Computed values

bare Mo(110), surface Mo atom (bonded to 10 Mo, and to C and O of the adsorbate; 0.1 Å above the adsorbate-free surface's top heavy atom; one of 2 alike) beside intact adsorbed CO, coverage 0.89 per nm² | r2SCAN+rVV10 | minimum Mo–Mo bond length: 2.66 Å | maximum Mo–Mo bond length: 3.16 Å | distance from surface Mo to the bonded C atom of the adsorbate: 2.28 Å | distance from surface Mo to the bonded O atom of the adsorbate: 2.29 Å